Simulation summary

MgAu₂Al (space group P4/mmm) by r2SCAN meta-GGA -> bulk modulus K 116 GPa
ThPS (space group P4/nmm) by r2SCAN meta-GGA -> bulk modulus K 104 GPa